{"compound": "interstitial H near the interface of SiO2 on Si0.5Ge0.5(001) strained to Si", "system": "1.1 Å into the amorphous SiO2 from interface 2, bonded to 1 O at charge +1, bonded to 1 Si at charge -1", "method": "TASK", "remark": "one site in one model; one charge is only metastable; its rebonding leaves an atom further out short of a bond; the same calculation in HSE06 missed its lab check", "trap energy ET − EV for the +1/0 transition, with respect to the Si0.5Ge0.5 valence band [eV]": -0.46}
{"compound": "reaction Ti(CH3)Cl3* → TiCl3* + CH3* on Al-terminated γ-TiAl(110) precovered with 3.7 CH3CH(CH2)CH3 per nm²", "system": "1.37 nm² cell", "method": "harmonic transition-state theory on rev-vdW-DF2", "remark": "this method missed its lab check on clean surfaces' barriers; the saddle has no imaginary mode on a rigid slab; the layer rearranges into a higher form than its reference, and a lower one may exist; may include a further rebuilding of the surface; any barrier to entering the layer is left out; may be too fast, as any rise to the separated fragments isn't counted", "log10 of the reactive sticking coefficient at 300 °C, neglecting site blocking by the layer": -9.2}
{"compound": "bare TiN(100)", "system": "surface Ti atom (bonded to 5 N, and to S of the adsorbate; 0.4 Å above the adsorbate-free surface's top heavy atom) beside adsorbed atomic S, coverage 0.86 per nm²", "method": "RPBE ΔSCF on r2SCAN+rVV10 geometries", "remark": "its lab check passed, but had no case like this; its calibration, in a metal, may not carry over; a bond of the surface opens", "Ti 2p3/2 binding energy (referenced to the Fermi level, calibrated to one measured line) [eV]": 455.12}
{"compound": "bare InN(0001)-2×2 surface with In adatoms", "system": "reaction C3H8(g) → CH(CH3)2* + H* (dissociative adsorption; CH(CH3)2 goes to the In adatom and H to the In rest atom) at an adatom and the nearest rest atom (bare In and bare In), 1.30 nm² cell", "method": "HSE06-D3(BJ)//r2SCAN+rVV10", "remark": "not checked against measurements; its electronic state is in doubt; the path was followed in a higher electronic state; the surface has already gained unpaired spins", "E_ads of the unreacted molecule (negative = bound) [eV]": -0.54}
{"compound": "4H-SiC", "space_group": "P63mc", "system": "pair made of a native carbon interstitial and an aluminum-on-silicon substitution, 4H polytype, charge +3, Cs symmetry, local vibrational mode: the 4th highest of 7 found about its light atoms, mostly of atoms other than the defect's C and Al, in a phonon gap", "method": "r²SCAN", "remark": "its lab check passed, but had no case like this; further local modes may be missing", "harmonic wavenumber ν̃ [cm-1]": 711}
{"compound": "hydroxylated (-111) surface of monoclinic HfO2 with 2.3 terminal and 2.3 bridging OH groups per nm²", "system": "Cl atom (in C2H6ClSi; bonded to Si, and to Hf of the surface) of reacted SiMe2Cl2 (split into C2H6ClSi (on Hf and O) and Cl (on Hf)), coverage 0.76 per nm²", "method": "HSE06 ΔSCF on r2SCAN+rVV10 geometries", "remark": "not checked against measurements; other products may be lower", "core-level Cl 2p3/2 binding-energy shift (relative to Cl bonded to Si in gaseous SiMe2Cl2) [eV]": -1.02}
{"compound": "Ti2N", "space_group": "P42/mnm", "system": "S migration by the interstitial mechanism, at rest S takes a site of N and pushes that atom out", "method": "RPBE on rescaled r2SCAN geometries", "remark": "not checked against measurements; the lowest interstitial has a host atom off its site, which may take a high barrier to reach; in the undisturbed crystal it would dissolve less, bind to vacancies more strongly and perhaps move faster; reaching this path from the most stable site may cost more", "classical migration barrier in the [001] direction (no zero-point correction) [eV]": 0.65, "diffusion barrier along [001] with r2SCAN zero-point correction [eV]": 0.62}
{"compound": "tetragonal SrTiO3", "space_group": "I4/mcm", "system": "Pd on Ti's site, net spin 0 μB at charge 0 and 1 μB at charge -1", "method": "HSE", "remark": "depends on the cell's size; may include a distortion of the host itself; such values missed their lab check", "luminescence band width at 0 K for capture of a hole by the defect with charge -1 [eV]": 0.58}
{"compound": "reaction H2* → 2 H* on Mo(110) precovered with 1.7 PhMe per nm²", "system": "1.75 nm² cell", "method": "rev-vdW-DF2", "remark": "the search may have missed a lower arrangement of the layer", "dTS(H–H) of the breaking bond [Å]": 1.05, "ν_imag of the transition state (magnitude, slab frozen) [cm-1]": 747, "q_Bader(ads) at the TS [e]": -0.35, "E_ZPE(TS) − E_ZPE(IS) [eV]": -0.07}
{"compound": "GaF3(01-12) (6-fold coordinated site)", "system": "reaction Ga* + 3 F* + 3 SiBr4(g) → Ga vacancy + GaBr3(g) + 3 SiFBr3(g) at a top Ga atom (originally bonded to 6 F), 2.01 nm² cell", "method": "r2SCAN+rVV10", "remark": "this method missed its lab check on which materials etch", "ΔE_rxn per atom removed (overall reaction) [eV]": 1.46}
{"compound": "rutile SnO2", "space_group": "P42/mnm", "system": "W on Sn's site, charge +1, spin 1/2, about D2h symmetry, nucleus: O with 3 Sn at 2.06 to 2.08 Å, 3.8 Å from the atom with the most spin, mean of 4 alike", "method": "DD-PBE0 on HSE06 geometries", "remark": "sensitive to the k-mesh", "isotropic ¹⁷O HFCC [MHz]": -7.50, "uniaxial hyperfine constant b of the oxygen-17 nucleus (A∥ = a + 2b) [MHz]": -1.22, "oxygen-17 quadrupole coupling constant (QCC) [MHz]": 6.70, "∫(ρ↑ − ρ↓) dV over the atom's Voronoi cell [electrons]": 0.007}
{"compound": "(11-20) facet of α-AlF3", "system": "ligand transfer F* + BCl3 → Cl* + BFCl2, which hands Cl to a top Al atom (originally bonded to 5 F), 1.39 nm² cell", "method": "transition-state theory on rev-vdW-DF2//r2SCAN+rVV10", "remark": "r2SCAN+rVV10 missed its lab check on barriers; a lower path may exist; the products lie above the transition state", "log10 of the rate coefficient in s⁻¹ for crossing the activation barrier from the adsorbed state, 150 °C": 9.7, "log10 of the rate coefficient in s⁻¹ for crossing the activation barrier from the adsorbed state, 250 °C": 10.5, "log10 of the rate coefficient in s⁻¹ for crossing the activation barrier from the adsorbed state, 350 °C": 11.0}
{"compound": "amorphous In-Ga mixed oxide with a molar In-to-Ga ratio of 1:2", "system": "O atom (neighbours Ga at 1.89 Å (which has 5 O), Ga at 1.91 Å (5 O), In at 2.11 Å (5 O)), defect-free, quenched sample 5, 1 eV broadening, energy scale calibrated to ZnO's measured peak", "method": "LAK with a full core hole on r2SCAN geometries", "remark": "not checked against measurements; a learned potential made the glass", "O K-edge absorption intensity at the top of peak 1 of 2 (as a cross section) [Mb]": 0.93, "O K-edge XAS peak cross-section (peak 2 of 2) [Mb]": 0.80}
{"compound": "solid Fe(C9H11O)(C5H5) (C9H11O has SMILES CCCC([O-])=C1C=CC=C1)", "system": "molecular crystal, space group P212121, 4 formula units per primitive cell", "method": "r2SCAN-D4//rev-vdW-DF2", "remark": "the same calculation in rev-vdW-DF2 missed its lab check on differences between like compounds", "static sublimation energy without vibrational contributions [kJ/mol]": 104.2, "ΔH_sub(298 K) [kJ/mol]": 99.0, "van der Waals (D4) contribution to the static-lattice sublimation energy [kJ/mol]": 61.2}
{"compound": "gas-phase reaction MoH2Cp2 + Si(OH)(NH2)3 → MoH2(OSi(NH2)3)Cp + CpH", "system": "second reactant: a molecular model of a silanol on nitride; surface modeled: silicon nitride", "method": "transition-state theory with Eckart tunneling on ωB97M-V//ωB97X-D3(BJ)", "remark": "not checked against measurements; another of the model's groups binds in the highest saddle, which may lie too low; part of the path wasn't followed, so the barrier may be higher", "log₁₀ of the second-order rate constant (cm³ molecule⁻¹ s⁻¹) in the infinite-pressure limit at 100 °C": -37.6, "log₁₀ of the second-order rate constant (cm³ molecule⁻¹ s⁻¹) in the infinite-pressure limit at 200 °C": -33.1, "log₁₀ of the second-order rate constant (cm³ molecule⁻¹ s⁻¹) in the infinite-pressure limit at 300 °C": -30.2, "log₁₀ of the second-order rate constant (cm³ molecule⁻¹ s⁻¹) in the infinite-pressure limit at 400 °C": -28.1}
{"compound": "one indium atom adsorbed on a 1T-phase ZrS2 monolayer", "method": "GGA-PBEsol", "remark": "the same calculation in r2SCAN+rVV10 missed its lab check on barriers", "hopping barrier along the easiest diffusion direction [eV]": 0.144}
{"compound": "α-cristobalite SiO2(101) with a single-silanol density of 4.9 nm⁻²", "system": "band of the skeletal bend at N bonded to two C and Hf (mixed with the skeletal bend at Hf bonded to N and four O; one mode per cell) at the reacting site before the step O-Hf(NEtMe)(OH)2* + H2O → O-Hf(OH)3* + HNEtMe (earlier: Hf(NEtMe)4 binds at O-H and loses NEtMe as HNEtMe, then H2O replaces the grafted group's NEtMe with OH, releasing HNEtMe (twice)), 1.6 nm² cell", "method": "GGA-PBEsol", "remark": "not checked against measurements", "surface-normal component of the infrared intensity per cell [km/mol]": 21}
{"compound": "wz-AlN:Sr,Zr with 4.17% Sr and 4.17% Zr as percentages of all cation sites", "system": "stress-free, one quasi-random Al44Sr2Zr2N48 cell, uniform polarization reversal through the layered hexagonal structure", "method": "HSE06 on r2SCAN+rVV10 geometries", "calculated VBM–CBM gap (at the transition state) [eV]": 3.47}
{"compound": "wurtzite AlN", "space_group": "P63mc", "system": "pair made of the hydrogen interstitial and a calcium-on-aluminum substitution, charge +1, C1 symmetry, local vibrational mode: the 3rd highest of 3, a bend or wag of H across its bond to N", "method": "r²SCAN", "harmonic wavenumber ν̃ [cm-1]": 1006}
{"compound": "Ti(CH3)2Cp2 adsorbed on Si-terminated C54-TiSi2(111) precovered with 13.2 H per nm²", "system": "1.82 nm² cell", "method": "RPBE//rev-vdW-DF2", "remark": "the same calculation in rev-vdW-DF2 missed its lab check on clean surfaces; the surface itself rearranges; the layer rearranges into a lower form than its reference; the layer has a lower arrangement that the search missed; the search may have missed a lower arrangement of the layer; may include a further rebuilding of the surface", "binding energy to the surface (negative if bound) [eV]": 0.40, "shift in adsorption energy vs. the clean surface (positive if weaker) [eV]": 0.03}
{"compound": "fully strained Al0.25Ga0.75N epilayer on GaN(0001)", "system": "Ga atom (bonded to 1 H at 1.83 Å and 4 N at 1.97 to 2.03 Å; bonded to the added H; 3.5 Å into the GaN from the interface at the Ga face (0001) of GaN) at interstitial H (charge -1; 2.9 Å into the GaN from the interface at the Ga face (0001) of GaN) in a stack", "method": "HSE", "remark": "one small model of the interface; the alloy is an ordered stand-in", "ground-state IAO charge of Ga [e]": 0.83}
{"compound": "bare W(110)", "system": "surface W atom (bonded to 10 W, and to 2 C and W of the adsorbate; 0.1 Å above the adsorbate-free surface's top heavy atom) beside intact adsorbed W(CO)6, coverage 0.88 per nm²", "method": "PBEsol ΔSCF on r2SCAN+rVV10 geometries", "remark": "its lab check passed, but had no case like this; partly dissociated, with a bond stretched by over 18%; at best metastable, as a reacted form is lower", "W 4f7/2 binding energy (referenced to the Fermi level, calibrated to one measured line) [eV]": 31.44, "binding energy offset of the tungsten 4f7/2 photoemission peak from the substrate's own peak [eV]": 0.05}
{"compound": "amorphous Ga-Zn mixed oxide with a molar Ga-to-Zn ratio of 2:1", "system": "H atom (neighbours Ga at 1.67 Å (which has 4 O), Zn at 1.86 Å (4 O); nearest O at 2.43 and 2.50 Å) at an O vacancy holding one H (charge 0; as H on metal; the missing O was bonded to 2 Ga and 2 Zn; nearest metals Ga at 1.8 Å, Ga at 2.0 Å, Zn at 2.1 Å, Zn at 2.7 Å and Zn at 2.8 Å)", "method": "HSE06 on r2SCAN geometries", "remark": "not checked against measurements; a learned potential made the glass; this form is never the stable one in HSE06", "one-third of the trace of the ¹H hyperfine tensor [MHz]": 146, "principal value of A(¹H) with the smallest magnitude [MHz]": 141, "second-strongest principal hyperfine coupling to the hydrogen-1 nucleus [MHz]": 144, "principal hyperfine parameter Aii of ¹H (largest in magnitude) [MHz]": 152}
{"compound": "non-crystalline In–Ga–Zn oxide with [In]:[Ga]:[Zn] = 1:4:1", "system": "Ga atom (neighbours O at 1.84, 1.86 and 1.94 Å; H at 1.58 Å; nearest metal Ga at 3.09 Å; 1.58 Å from the defect) at an O vacancy holding one H (charge +1; as H on metal; the missing O was bonded to 2 Ga and 1 Zn; nearest metals Ga at 1.7 Å, Ga at 2.2 Å, Zn at 2.7 Å, Ga at 2.9 Å and Ga at 3.5 Å)", "method": "LAK on r2SCAN geometries", "remark": "such values missed their lab check; a learned potential made the glass; the sign means little, as η is near 1", "C_Q (e²qQ/h) of ⁷¹Ga [MHz]": -21.0, "quadrupolar asymmetry parameter ηQ": 0.96}
{"compound": "wurtzite GaN", "space_group": "P63mc", "system": "Fe on Ga's site next to Mg on Ga's site, charge 0, spin 2, about Cs symmetry, nucleus: Ga with 4 N at 1.94 to 1.99 Å, 3.18 Å from the atom with the most spin, mean of 2 alike", "method": "HSE", "⁶⁹Ga quadrupole coupling constant [MHz]": 14.3, "electric field gradient asymmetry parameter": 0.10, "∫(ρ↑ − ρ↓) dV over the atom's Voronoi cell [electrons]": 0.006, "s-orbital spin population in the atom's PAW sphere [electrons]": 0.003, "l = 1 component of the spin population in the atom's PAW sphere [electrons]": 0.002}
{"compound": "gaseous CoCp(chd)", "system": "name: (1,3-cyclohexadiene)(cyclopentadienyl)cobalt", "method": "ωB97M-V without VV10//ωB97X-D3(BJ)", "remark": "not checked against measurements", "isotropic static electronic polarizability [Å³]": 21.1}
{"compound": "amorphous In-Ga oxide (In:Ga = 1:5)", "system": "O atom (bonded to 4 Ga; 2.95 Å from the defect) at interstitial H (charge -1; as H on metal; nearest metals Ga at 1.6 Å, Ga at 1.7 Å, Ga at 2.7 Å, Ga at 3.1 Å and Ga at 3.1 Å)", "method": "r²SCAN", "remark": "such values missed their lab check; a learned potential made the glass; usually not the lowest form at this charge", "nuclear quadrupole coupling constant C_Q of ¹⁷O [MHz]": -2.44, "quadrupolar asymmetry parameter ηQ": 0.71}
{"compound": "wurtzite ZnO with Zr on 2.08% of the cation sites and compensating vacancies on 2.08% of the cation sites", "system": "stress-free, one quasi-random Zn46ZrO48 cell", "method": "HSE", "remark": "not checked against measurements", "low-frequency dielectric constant for E ⊥ c, clamped cell": 8.29, "static dielectric constant along c at fixed strain": 11.70}
{"compound": "the reaction TiF4* → TiF3* + F* on Al-terminated Al3Ti(110) precovered with 17.1 H per nm²", "system": "1.4 nm² cell", "method": "harmonic transition-state theory on optB88-vdW//rev-vdW-DF2", "remark": "the same calculation in rev-vdW-DF2 missed its lab check on clean surfaces' barriers; the layer rearranges into a higher form than its reference, and a lower one may exist; the search may have missed a lower arrangement of the layer; may be too fast, as any rise to the separated fragments isn't counted", "log10 of the forward rate constant in s⁻¹ at 200 °C": 6.4, "log10 of the forward rate constant in s⁻¹ at 300 °C": 7.2, "log10 of the forward rate constant in s⁻¹ at 400 °C": 7.8, "log10 of the reactive sticking coefficient at 300 °C, neglecting site blocking by the layer": -0.1}
{"compound": "cation-deficient wurtzite Zn0.67Mg0.33O with 4.17% of cation sites vacant to compensate Ti on 4.17% of cation sites", "system": "stress-free, one quasi-random Zn28Mg16Ti2O48 cell", "method": "LDA", "remark": "not checked against measurements", "thickness-mode electromechanical coupling coefficient kt² [%]": 20.4}
{"compound": "[WF(OH)4(H2O)]- in aqueous media", "system": "octahedral, triplet", "method": "B3LYP-D4/C-PCM with no outer waters", "W–F bond distance [Å]": 2.068, "min. bond length (W-OH) [Å]": 1.953, "maximum W–O bond length to a hydroxide ligand [Å]": 2.070, "W–OH₂ distance [Å]": 2.318}
{"compound": "aqueous [Te(C3H3O4)(OH)3]", "system": "seesaw, singlet, ligand bound by 1 carboxyl O, protonated at carboxyl O; ligand, in any protonation state: malonate", "method": "B3LYP-D4/C-PCM with no outer waters", "highest harmonic vibrational frequency [cm-1]": 3718}